Simulation summary

crystal  symmetry  system  functional  remark  result
Cu  Fm-3m  Mg-P pair (Mg on Cu's site and P on Cu's site), 108-site supercell, 2.67 Å apart, on lattice sites 2.53 Å apart, sharing 4 host neighbours  DFT (r2SCAN)  this method missed its lab check on indium's pairs in Cu and Ag  E_bind (> 0 attractive, < 0 repulsive) 0.055 eV
the gas-phase oxidative addition Rh(C2H4)2(acac) + Si2H6 → Rh(C2H4)2(SiH3)2(acac)  -  acac: acetylacetonate  ωB97M-V//ωB97X-D3(BJ)  this method missed its lab check on transition metals' reaction enthalpies  molar reaction enthalpy Δ_rH at T = 298 K -59.7 kJ mol⁻¹; Gibbs free energy of reaction at 100 °C and 1 bar 7.2 kJ mol⁻¹; Gibbs free energy of reaction at 200 °C and 1 bar 25.2 kJ mol⁻¹; Gibbs free energy of reaction at 300 °C and 1 bar 43.1 kJ mol⁻¹; Gibbs free energy of reaction at 400 °C and 1 bar 60.8 kJ mol⁻¹
3-layer stack of α-In2Se3-type Ga2Se3 (fourfold side down) in AbBcA BcCaB CaAbC stacking  -  sites labeled bottom to top, uppercase for anions and lowercase for cations  rev-vdW-DF2 with spin-orbit coupling  not checked against measurements; rough, as the gap is nearly or fully closed  difference in mean electrostatic potential at the atomic sites (layer 2 minus layer 1, counted from the bottom) -555.2 mV; difference in mean electrostatic potential at the atomic sites (layer 3 minus layer 2, counted from the bottom) -501.1 mV
C occupying one Si site near the interface between (11-20)-oriented 4H-SiC and its SiO2 overlayer  -  at a depth of 2.3 Å in the 4H-SiC from interface 1, site bound to 4 C  TASK  one site in one model; shallow levels aren't counted  equilibrium defect charge for any Fermi-level position in the band gap of 4H-SiC 0.00 e
amorphous In-Ga oxide (In:Ga = 2:1)  -  In atom (bonded to 5 O; 2.52 Å from the defect) at interstitial H (charge -1; as a hydroxyl; nearest metals Ga at 2.4 Å, In at 2.5 Å, In at 2.6 Å, In at 2.6 Å and In at 2.9 Å)  DFT (r2SCAN)  such values missed their lab check, which had only other elements; a learned potential made the glass; it may ionize in a larger cell; metals trap two of the electrons, and in HSE06 such forms are almost never as stable as charge +1  nuclear quadrupole interaction constant C_Q(¹¹⁵In) 190 MHz; η (EFG) 0.39
dissociation of adsorbed MoO2Br2 into adsorbed MoO2Br and Br on O-covered, Si-terminated tetragonal MoSi2(112) (12.1 O nm⁻²)  -  slab area 1.24 × 10⁻¹⁴ cm² per cell  RPBE//rev-vdW-DF2  this method puts whole depositions too far uphill; the surface itself rearranges; the layer rearranges into a higher form than its reference, and a lower one may exist; it may split as it lands; the layer has a lower arrangement that the search missed; may include a further rebuilding of the surface  ΔE of reaction with adsorbates at infinite separation 0.32 eV
As_Ga defect near the Al2O3/In0.5Ga0.5As(001) interface with cation termination  -  0.6 Å deep in In0.5Ga0.5As, measured from interface 1 (upper cation-terminated (001) face of In0.5Ga0.5As against Al2O3), 2 As + 2 O neighbours  hybrid DFT (HSE06)  one site in one model; not converged with the cell's size; this method missed its lab check  energy of the +2/0 transition level relative to the valence-band edge of In0.5Ga0.5As 0.39 eV; depth of the (+2/0) level below the In0.5Ga0.5As conduction band minimum 0.13 eV; +2/0 trap level above the valence band edge of amorphous Al2O3 2.75 eV; depth of the (+2/0) defect level below the conduction band edge of amorphous Al2O3 2.68 eV
Zn substituting for Al near the a-Al2O3/a-InGaZnO4 interface  -  2.0 Å from interface 2 in a-Al2O3, coordinated by 4 O  hybrid DFT (HSE06)  one site in one model; involves a charge at which the stack's own anions bond to each other; not converged with the cell's size; this method missed its lab check  +1/-1 trap level above the valence band edge of amorphous InGaZnO4 1.05 eV; depth of the (+1/-1) defect level below the conduction band edge of amorphous InGaZnO4 1.57 eV; +1/-1 trap level above the valence band edge of amorphous Al2O3 0.85 eV; depth of the (+1/-1) defect level below the conduction band edge of amorphous Al2O3 4.59 eV
Ir  #225  Os dissolved  PBEsol on r2SCAN geometries  the same calculation in r2SCAN missed its lab check on differences between solutes  equilibrium activation energy for diffusion by the vacancy mechanism, relative to its most stable site 5.20 eV
hydrogenated amorphous silicon carbonitride (SiCN:H) with 21% H (modelled as Si46N32C26H28)  -  reaction Si-N + HCl → Si-Cl + H-N of one molecule with one Si-N bond, at one 1.71 Å bond picked for a low transition state and as typical, with the attacked Si bonded to 1 H and 3 N, and the leaving N to 1 H and 2 Si at angles of 92° and 131° to the bond  r2SCAN+rVV10  the glass is a bond-switching model; this glass's gap and easiest reactions may be those of defects; the highest of 2 saddles; the attacked bond doesn't fully break  transition-state ΔZPE with respect to the free molecule and the bare glass 0.01 eV
product complex for the gas-phase ligand-exchange reaction SiF3CH3 + Al(CH3)3 → SiF2(CH3)2 + Al(CH3)2F  -  S = 0  ωB97X-D3(BJ)  -  aluminum–fluorine distance for the bond that the reaction forms 1.70 Å; Mayer bond order for the aluminum–fluorine bond established in the course of the reaction 0.92
amorphous phase of In-Ga-Zn-O with 3:1:2 cation stoichiometry  -  In atom (with a share of the trapped electrons; neighbours O at 2.23, 2.34, 2.36 and 2.60 Å; nearest metal In at 3.09 Å; 1.5 Å from the defect) at an O vacancy with one H 4.4 Å away (charge -1; as H on metal; the missing O was bonded to 3 In; the metals nearest to the vacant site are In at 1.5 Å, In at 2.2 Å, Ga at 2.5 Å, In at 2.7 Å and In at 3.5 Å)  HSE06 on r2SCAN geometries  such values missed their lab check, which had only other elements; a learned potential made the glass; it may ionize in a larger cell; metals trap two of the electrons, and in HSE06 such forms are almost never as stable as charge +1; includes a lasting rearrangement of the glass  nuclear quadrupole interaction constant C_Q(¹¹⁵In) -313 MHz; η (EFG) 0.59
monoclinic ZrO2  -  missing O atom neighboring a Ga-on-Zr substitution, charge -2, spin 1/2, on the O site with 3 Zr at a mean 2.09 Å, about C1 symmetry, nucleus: Ga with 2 O at 1.93 to 2.14 Å, part of the defect, 2.99 Å from the atom with the most spin  r2SCAN on HSE06 geometries  the isotropic part lacks core polarization; in a test radical the isotropic part was over 25% off the all-electron value  Fermi contact term for ⁶⁹Ga -93.5 MHz; Ga-69 dipolar hyperfine constant A_dip (A∥ = A_iso + 2A_dip) 13.2 MHz
reaction Ru(C2H5)Cp(CO)2* → Ru(cyclo[CCHCHCHCH])(C2H5)(CO)2* + H* on Ru(10-15) precovered with 4.1 C2H5 per nm²  -  slab area 1.69 × 10⁻¹⁴ cm² per cell  harmonic transition-state theory on rev-vdW-DF2  this method missed its lab check on clean surfaces' barriers; the barrier may be far too high, as the path may not begin at the reactant's lowest pose; may be too fast, as any rise to the separated fragments isn't counted  log10 k_fwd (s⁻¹) at 200 °C 6.8; log10 k_fwd (s⁻¹) at 300 °C 7.8; log10 k_fwd (s⁻¹) at 400 °C 8.6
(101) surface of α-cristobalite SiO2 with 4.9 Q³ silanols/nm²  -  band of the O-H stretch of hydrogen-bonded OH bonded to Hf and Si (one mode per cell) at the reacting site before the step O-HfI3* + H2S → O-HfI2(SH)* + HI (earlier: HfI4 binds at O-H and loses I as HI), computational cell 1.6 nm² in area  rev-vdW-DF2  such values missed their lab check in r2SCAN+rVV10  harmonic normal-mode frequency 3341 cm^-1
HfO2  Pca21  F on O's site next to a vacancy of O, charge 0, spin 1/2, on the O site with 3 Hf at a mean 2.10 Å and the O site with 4 Hf at a mean 2.18 Å, about C1 symmetry, nucleus: Hf with 7 O at 2.03 to 2.26 Å, 5.9 Å from the atom with the most spin  hybrid DFT (HSE06)  hardly checked against measurements for such a metal; the electron may be partly the host's own; the orbital term is left out, and may be large; the isotropic part lacks core polarization  ¹⁷⁷Hf HFC principal value A_ii (lowest in magnitude) 8.63 MHz; hafnium-177 hyperfine interaction tensor eigenvalue with the middle absolute value 8.82 MHz; largest-magnitude principal value of the ¹⁷⁷Hf hyperfine tensor 9.97 MHz
rutile GeO2  #136  Al-on-Ge substitution neighboring an Al-on-Ge substitution, charge 0, spin 1, about Cs symmetry, nucleus: Al with 6 O at 1.82 to 1.98 Å, part of the defect, 1.98 Å from the atom with the most spin  DD-PBE0 on HSE06 geometries  -  e²qQ/h of ²⁷Al 4.46 MHz; net spin within the atom's Voronoi cell -0.012 electrons
Si_2Ge≡Ge• dangling bond with added O, near the SiO2/relaxed Si0.5Ge0.5(001) interface  -  distance from interface 1 into the Si0.5Ge0.5: 0.9 Å  hybrid DFT (HSE06)  one site in one model; the passivant also bonds to other atoms; its rebonding leaves an atom further out short of a bond  M_tot (spin) for charge state 0 1 μB; O–Si bond length, the shortest bond of the O atom, in charge state 0 1.626 Å; IAO charge of the O atom, charge state 0 -0.85 e; peak single-atom spin from Hirshfeld population analysis, on Ge, in the 0 charge state 0.54 μB
the gas-phase protolysis TaBr2Cl3 + HCl → TaBrCl4 + HBr  -  -  ωB97X-D3(BJ)  -  new Ta–Cl bond length in the first product 2.27 Å; Mayer bond order of the new Ta-Cl bond in the first product 1.23; Hirshfeld charge q(Ta) in the first product 0.58 e; r(H–Br) for the bond formed in the second product 1.42 Å; Mayer bond order of the second product's new hydrogen–bromine bond 0.99
β-Ga2O3  C2/m  Be on Ga's site next to C on O's site, charge 0, spin 1/2, on the Ga site with 4 O at a mean 1.84 Å and the O site with 3 Ga at a mean 1.87 Å, about C1 symmetry, nucleus: Be with 3 O at 1.61 to 1.67 Å, part of the defect, 2.35 Å from the atom with the most spin  DD-PBE0 on HSE06 geometries  this charge is never the stable one  isotropic ⁹Be HFCC a_iso -2.79 MHz; ⁹Be anisotropic hyperfine parameter b (A∥ = a + 2b) -1.69 MHz; ⁹Be nuclear quadrupolar coupling constant C_Q 1.68 MHz; net spin within the atom's Voronoi cell 0.070 electrons
(0001)-oriented β-Si3N4 with 6.0 NH2 and 6.0 NH surface species per nm²  -  band of the Si-N stretch of NH2 bonded to Si (mixed with the motion of the slab's own bonds; the higher in wavenumber of 2 such; 2 modes per cell) at the reacting site after the step N-HfCl(NH2)2* + NH3 → N-Hf(NH2)3* + HCl (earlier: HfCl4 binds at N-H and loses Cl as HCl, then NH3 replaces the grafted group's Cl with NH2, releasing HCl (twice)), computational cell 1.5 nm² in area  r2SCAN+rVV10  not checked against measurements; the product may have lower forms; less sure, as it couples to atoms that were held  out-of-plane IR intensity per cell 74 km/mol
polar orthorhombic (Pca21) ZrO2 with Al on 6.25% of the cation sites and compensating vacancies on 1.56% of the O sites, with the dopants filling adjacent cation planes in turn, normal to the polar phase's c axis  -  stress-free, Zr30Al2O63 cell, lowest unconstrained path found for polarization reversal in 32 formula units  r2SCAN+rVV10  not checked against measurements  polarization reversal barrier 28.1 meV per formula unit
bare Au(111)  -  ordered monolayer of the thiol C11H24OS (R-SH → RS* + ½ H2, R = 11-hydroxyundecyl), 3.92 molecules per nm², 2 per cell  r2SCAN+rVV10 on rev-vdW-DF2 geometries  this kind of calculation missed its lab check; without the metal adatoms that real thiolates bind; such changes were mostly too negative; without the herringbone reconstruction  Φ_coated − Φ_uncoated -1.10 eV
alpha-Al2O3  #167  Y-on-Al substitution neighboring a N-on-O substitution, q = 0, S = 1/2, approximately C1 symmetry  PBEsol on HSE06 geometries  -  net unpaired spin on all aluminum atoms combined 0.01 electrons; net unpaired spin on all nitrogen atoms combined 0.76 electrons; net unpaired spin on all oxygen atoms combined 0.20 electrons; net unpaired spin on all yttrium atoms combined 0.03 electrons
pristine (010) facet of Pnma NiSi (smallest lattice constant b)  -  I atom (bonded to Hf, and to Ni of the surface; one of 2 alike) of intact adsorbed HfI4, surface concentration Γ = 0.89 nm⁻²  r2SCAN ΔSCF on r2SCAN+rVV10 geometries  its lab check passed, but had no case like this; the thin slab distorts; the surface is metastable, as it has a lower form; partly dissociated, with a bond stretched by over 18%; at best metastable, as a reacted form is lower  E_B(I 3d5/2) (E_F = 0, calibrated to one experimental line) 619.29 eV
As1 In1  #216  under hydrostatic tension  DFT (r2SCAN)  -  stiffness of the softest long-wavelength acoustic mode at 12% mean linear strain 13.2 GPa
ZB GaAs  -  Sn-on-As substitution, 1 × 10^20 defects per cm^3, each with charge +1 and 2 unpaired electrons, no phonon scattering by free carriers  PBEsol (partly with r2SCAN force constants) + T-matrix and Boltzmann transport  the same calculation in r2SCAN missed its lab check on dopants that give free carriers; leaves out scattering by the defect's spin or reorientation; rough, as its electronic state depends on the k-points  LTC at 300 K with the defect modelled solely by its mass difference ΔM 32.1 W/mK
the reaction SiHCl3* → SiCl3* + H* on Si-terminated C54-TiSi2(111) precovered with 1.7 C6H6 per nm²  -  1.82 nm² cell  harmonic transition-state theory on r2SCAN+rVV10//rev-vdW-DF2  the same calculation in rev-vdW-DF2 missed its lab check on clean surfaces' barriers; an adsorbed state may be short-lived; no saddle, as the path falls straight to the products; may be too fast, as any rise to the separated fragments isn't counted  log10 k_fwd (s⁻¹) at 200 °C 12.1; log10 k_fwd (s⁻¹) at 300 °C 12.1; log10 k_fwd (s⁻¹) at 400 °C 12.1
Zr(NMe2)4 adsorbed on Si(111), with one Cl on each top Si atom  -  coverage 0.87 per nm², intact  r2SCAN+rVV10  the gap nearly closes, so it's sensitive to the cell and method  adsorbate net charge from Bader analysis 0.07 e; adsorbate-induced shift of the vacuum level -0.22 eV
crystalline GaP (F-43m) containing 6.25 Te_P impurities per hundred P sites (1.5×10²¹ cm⁻³)  -  periodic neutral impurities, r2SCAN lattice of the undoped host, spin-orbit coupling neglected  HSE06 on r2SCAN geometries  this method missed its lab check  calculated change in E_g on adding as many electrons to the undoped host in jellium -0.061 eV
Rh  #225  random distribution of Mo on the Rh sublattice, concentration of 2.9 per 100 host sites  LDA on PBEsol geometries  -  N(E_F) 1.2 states/(eV atom)
ordered Hf0.5Zr0.5O2  #7  Au-on-Hf substitution, polar orthorhombic phase, Hf and Zr in alternate (001) planes, charge 0, spin 1/2, about C1 symmetry, nucleus: Hf with 7 O at 2.05 to 2.25 Å, 4.56 Å from the atom with the most spin  r2SCAN on HSE06 geometries  hardly checked against measurements for such a metal; the isotropic part lacks core polarization  Hf-177 isotropic HFCC -2.28 MHz; dipolar ¹⁷⁷Hf hyperfine coupling constant T (A∥ = a_iso + 2T) 0.40 MHz